First-principles data

We ran PBEsol on HSE06 geometries on a complex of a La-for-Al substitution and an Y-for-Al substitution in alpha-alumina (charge -1, spin 1/2, about C1 symmetry, nucleus: O with 2 Al at 1.78 to 1.93 Å, 1 Y at 2.08 Å and 1 La at 2.34 Å, 2.08 Å from the atom with the most spin) and found that its isotropic hyperfine interaction with the oxygen-17 nucleus is -1.32 MHz, its ¹⁷O anisotropic HFCC A_aniso (A∥ = A_iso + 2A_aniso) is -2.36 MHz, its oxygen-17 quadrupole coupling constant (QCC) is -4.05 MHz and its net unpaired spin inside the atomic Voronoi polyhedron is 0.053 electrons. We ran DD-PBE0 on HSE06 geometries on a complex of a Ti-for-Hf substitution and N in an interstitial position in monoclinic hafnium oxide in #14 (charge +2, spin 1/2, about C1 symmetry, nucleus: O with 4 Hf at 2.08 to 2.26 Å, 2.46 Å from the atom with the most spin) and found that its isotropic hyperfine interaction with the oxygen-17 nucleus is -10.6 MHz, its ¹⁷O anisotropic HFCC A_aniso (A∥ = A_iso + 2A_aniso) is -2.90 MHz, its oxygen-17 quadrupole coupling constant (QCC) is -1.14 MHz and its net unpaired spin inside the atomic Voronoi polyhedron is 0.016 electrons. We ran r²SCAN on HSE06 geometries on a complex of a Ca-for-Zr substitution and a Cl-for-O substitution in baddeleyite (zirconia) (charge -2, spin 1/2, on the O site with 3 Zr at a mean 2.09 Å, about C1 symmetry, nucleus: O with 4 Zr at 2.16 to 2.29 Å, 3.75 Å from the atom with the most spin) (remark: in a test radical the isotropic part was over 25% off the all-electron value) and found that its isotropic hyperfine interaction with the oxygen-17 nucleus is -2.72 MHz and its ¹⁷O anisotropic HFCC A_aniso (A∥ = A_iso + 2A_aniso) is -2.48 MHz.